1. Ta2Co3Al3 (P-4m2), Fe substituting for Co (next to 6 Al, 2 Co and 4 Ta), 1 in 12: MACE-MPA-0 (machine-learned potential) substitution energy 0.10 eV
2. LiSb3O8 (P2_1/c, no. 14), Pd incorporated on the Li sublattice, 1 in 4: DFT (LDA) (remark: doubtful: it includes the strain energy of another functional's geometry) substitution energy 4.59 eV
3. Ti-Co-Ga compound Ti2CoGa (P4/mmm, no. 123), Ni incorporated on the Co sublattice, 1 in 8: DFT-r2SCAN substitution energy -0.22 eV
4. yttrium cobalt silicide Y3Co7Si2 (C2/m, no. 12), Al incorporated on the Si sublattice, 1 in 6: r2SCAN+rVV10 (remark: doubtful: it includes the strain energy of another functional's geometry) substitution energy 0.57 eV